First-principles data

At the DFT (r2SCAN) level, the (10-10) face of RuRh2Pd (R-3m) (7.7 Å thin film) shows a ⟨dNN⟩ of 2.600 Å, an extent of the slab's atomic coordinates along the surface normal of 7.011 Å and a minimum atomic pair distance r_min of 2.492 Å. According to DFT (r2SCAN), the (101) face of ordered Ba2.5Ca0.5Mg2 (P4/mmm) (8.4 Å thin film) has a ⟨dNN⟩ of 3.676 Å, an extent of the slab's atomic coordinates along the surface normal of 8.467 Å and a minimum atomic pair distance r_min of 3.395 Å. According to DFT (r2SCAN), the (010) face of LaGa3 (C2/m) (10.6 Å thin film) has a ⟨dNN⟩ of 2.678 Å, an extent of the slab's atomic coordinates along the surface normal of 8.779 Å and a minimum atomic pair distance r_min of 2.448 Å. According to DFT (r2SCAN), the (10-10) face of delafossite AgAlO2 (R-3m) (5.0 Å thin film) has a ⟨dNN⟩ of 1.836 Å, an extent of the slab's atomic coordinates along the surface normal of 5.364 Å and a minimum atomic pair distance r_min of 1.654 Å.